{"formula": "SnMnS₄", "sg": "P2/m", "xc": "r2SCAN+rVV10", "electronic density of states near the Fermi level (within about 0.2 eV) [states/eV per atom]": 0.045, "spin polarization around the Fermi energy [%]": 34.35, "maximum site-projected spin moment [μB]": 3.205}
{"formula": "NiIrGe", "sg": "P4/nmm", "xc": "r2SCAN+rVV10", "electronic density of states near the Fermi level (within about 0.2 eV) [states/eV per atom]": 0.881}
{"formula": "Al₂AgTi", "sg": "P6̄m2", "xc": "LDA (VWN)", "electronic density of states near the Fermi level (within about 0.2 eV) [states/eV per atom]": 0.469, "average Fermi velocity [10⁵ m/s]": 3.891}
{"formula": "CuAl2-type NiTa₂", "sg": "I4/mcm", "case": "-1% biaxial strain in the (100) plane", "xc": "PBEsol", "electronic density of states near the Fermi level (within about 0.2 eV) [states/eV per atom]": 0.967, "strain energy [meV atom⁻¹]": 3.384, "average in-plane stress (tensile positive) [GPa]": -3.676}
{"formula": "YTi₂S", "sg": "R3m", "case": "on the lattice of Ti2InS", "xc": "PBEsol", "electronic density of states near the Fermi level (within about 0.2 eV) [states/eV per atom]": 0.947, "average Fermi velocity [10⁵ m/s]": 2.268}
{"formula": "NiLa₂O₂", "sg": "I4/mmm", "xc": "HSE06", "electronic density of states near the Fermi level (within about 0.2 eV) [states/eV per atom]": 0.241, "spin polarization around the Fermi energy [%]": 8.10, "maximum site-projected spin moment [μB]": 1.026}
{"formula": "SnCu₂Te₃", "sg": "Imm2", "case": "+2% biaxial strain in the (010) plane", "xc": "LDA", "electronic density of states near the Fermi level (within about 0.2 eV) [states/eV per atom]": 0.165, "strain energy [meV atom⁻¹]": 6.811, "average in-plane stress (tensile positive) [GPa]": 1.892}
{"formula": "Ru₂VSi", "sg": "Fm3̄m", "case": "at 2.5 GPa", "xc": "r2SCAN", "remark": "not the ground state", "electronic density of states near the Fermi level (within about 0.2 eV) [states/eV per atom]": 0.543, "average Fermi velocity [10⁵ m/s]": 2.154, "spin polarization around the Fermi energy [%]": 99.38, "maximum site-projected spin moment [μB]": 1.030}
{"formula": "AlRuMo₂", "sg": "Immm", "xc": "r2SCAN", "electronic density of states near the Fermi level (within about 0.2 eV) [states/eV per atom]": 0.445, "average Fermi velocity [10⁵ m/s]": 5.124, "unscreened plasma energy averaged over polarisation directions [eV]": 5.774, "direction-averaged ρλ [10⁻¹⁶ Ω m²]": 10.21}
{"formula": "Mo₂TiSi₂C₅", "sg": "R3m", "case": "+2% biaxial strain in the (0001) plane", "xc": "r2SCAN", "electronic density of states near the Fermi level (within about 0.2 eV) [states/eV per atom]": 0.398, "strain energy [meV atom⁻¹]": 10.88, "average in-plane stress (tensile positive) [GPa]": 7.182}
{"formula": "In2PSb", "sg": "R3m", "case": "at 3 GPa", "xc": "v2-sregTM", "electronic density of states near the Fermi level (within about 0.2 eV) [states/eV per atom]": 0.031}
{"formula": "La2AuCu", "sg": "P4/mmm", "xc": "HSE06", "electronic density of states near the Fermi level (within about 0.2 eV) [states/eV per atom]": 0.577, "average Fermi velocity [10⁵ m/s]": 6.431, "Voigt–Reuss–Hill shear modulus [GPa]": 23.86, "isotropic Young's modulus in the Voigt–Reuss–Hill (VRH) scheme [GPa]": 62.98, "single-crystal elastic constant C11 [GPa]": 96.61, "single-crystal elastic constant C12 [GPa]": 39.80}
{"formula": "dhcp Pd", "xc": "TM", "electronic density of states near the Fermi level (within about 0.2 eV) [states/eV per atom]": 2.195, "average Fermi velocity [10⁵ m/s]": 2.343}
{"formula": "Zr₂Nb", "sg": "P6/mmm", "case": "on the lattice of HfZr2", "xc": "SOGGA", "electronic density of states near the Fermi level (within about 0.2 eV) [states/eV per atom]": 1.366, "average Fermi velocity [10⁵ m/s]": 3.221}
{"formula": "ZrCr2Mn", "sg": "F-43m", "case": "on the lattice of TiCr2Mn", "xc": "optB88-vdW", "electronic density of states near the Fermi level (within about 0.2 eV) [states/eV per atom]": 0.678, "average Fermi velocity [10⁵ m/s]": 4.063, "maximum site-projected spin moment [μB]": 0.000}
{"formula": "CuPt₅Mg₂", "sg": "I4/mmm", "xc": "PBEsol", "electronic density of states near the Fermi level (within about 0.2 eV) [states/eV per atom]": 0.592, "Voigt–Reuss–Hill shear modulus [GPa]": 87.00, "isotropic Young's modulus in the Voigt–Reuss–Hill (VRH) scheme [GPa]": 227.4, "single-crystal elastic constant C11 [GPa]": 346.3, "single-crystal elastic constant C12 [GPa]": 95.38, "single-crystal elastic constant C13 [GPa]": 158.2}
{"formula": "Ti₄CO", "sg": "P2/m", "xc": "HSE06", "electronic density of states near the Fermi level (within about 0.2 eV) [states/eV per atom]": 0.502}
{"formula": "L12 PtNi3", "sg": "Pm-3m", "case": "+2% biaxial strain in the (110) plane", "xc": "HSEsol", "remark": "doubtful: the cells may be in different spin or electronic states, so their differences needn't come from the stated change", "electronic density of states near the Fermi level (within about 0.2 eV) [states/eV per atom]": 0.336, "spin polarization around the Fermi energy [%]": -56.46, "maximum site-projected spin moment [μB]": 1.147, "strain energy [meV atom⁻¹]": -72.63, "average in-plane stress (tensile positive) [GPa]": 5.007}
{"formula": "CoPtO₂ delafossite", "case": "+1.5% shear strain between [0001] and [11-20]", "xc": "HSE06", "electronic density of states near the Fermi level (within about 0.2 eV) [states/eV per atom]": 0.063, "strain energy [meV atom⁻¹]": 0.649, "shearing stress [GPa]": 1.363}
{"formula": "Pt₃Co", "sg": "C2/m", "case": "+2.4% biaxial strain in the (001) plane", "experiment": "unstrained Pt3Co (Cu3Au type, Pm-3m): ordered moment = 1.64 μB (for Co, atomically ordered)", "xc": "PBEsol+SOC", "electronic density of states near the Fermi level (within about 0.2 eV) [states/eV per atom]": 1.279, "maximum site-projected spin moment [μB]": 2.010, "max. abs. orbital moment on a single atom [μB]": 0.073}
{"formula": "Zn₃Li", "sg": "P6₃/mmc", "xc": "HSE06", "electronic density of states near the Fermi level (within about 0.2 eV) [states/eV per atom]": 0.219}
{"formula": "GaCuRhMg", "sg": "F4̄3m", "xc": "optB88-vdW", "electronic density of states near the Fermi level (within about 0.2 eV) [states/eV per atom]": 0.447, "average Fermi velocity [10⁵ m/s]": 7.281}
{"formula": "CrAu₂O₂", "sg": "P3̄m1", "case": "-1% biaxial strain in the (0001) plane", "xc": "AM05", "remark": "doubtful", "electronic density of states near the Fermi level (within about 0.2 eV) [states/eV per atom]": 0.526}
{"formula": "Ir₄SrBaGe₄", "sg": "Cmmm", "case": "on the lattice of SrCaIr4Ge4", "xc": "r2SCAN", "electronic density of states near the Fermi level (within about 0.2 eV) [states/eV per atom]": 0.257}
{"formula": "Ga₂AgCaGe", "sg": "I4mm", "xc": "HSE12", "remark": "doubtful: the k-mesh, or the interpolation on it, may be too coarse", "electronic density of states near the Fermi level (within about 0.2 eV) [states/eV per atom]": 0.187}
{"formula": "Cu₃NCl₂I", "sg": "Pm", "xc": "r2SCAN", "electronic density of states near the Fermi level (within about 0.2 eV) [states/eV per atom]": 0.485, "spin polarization around the Fermi energy [%]": -19.40, "maximum site-projected spin moment [μB]": 0.343}
{"formula": "A15 Cr₃Si", "case": "-3.6% biaxial strain in the (001) plane, other dimensions held", "xc": "PBEsol", "electronic density of states near the Fermi level (within about 0.2 eV) [states/eV per atom]": 0.596, "strain energy [meV atom⁻¹]": 65.84, "average in-plane stress (tensile positive) [GPa]": -28.88}
{"formula": "AlCu₇", "sg": "Fm3̄m", "case": "on the lattice of Rh7Al", "xc": "SCAN", "electronic density of states near the Fermi level (within about 0.2 eV) [states/eV per atom]": 0.263}
{"formula": "SnMn₂Se₄", "sg": "Cmmm", "xc": "TM", "electronic density of states near the Fermi level (within about 0.2 eV) [states/eV per atom]": 0.096, "maximum site-projected spin moment [μB]": 4.241}
{"formula": "Ga₂PtRh₃", "sg": "P3̄m1", "case": "on the lattice of Rh3NiGa2", "xc": "vdW-DF2", "electronic density of states near the Fermi level (within about 0.2 eV) [states/eV per atom]": 0.498}
{"formula": "Cd₃Ir₂Fe", "sg": "P4/mmm", "case": "on the lattice of FeIr2Al3", "xc": "PBEsol", "electronic density of states near the Fermi level (within about 0.2 eV) [states/eV per atom]": 0.586, "spin polarization around the Fermi energy [%]": -51.34, "maximum site-projected spin moment [μB]": 2.180}
{"formula": "SnHg4Se2Te3", "sg": "Cm", "xc": "r2SCAN", "electronic density of states near the Fermi level (within about 0.2 eV) [states/eV per atom]": 0.190}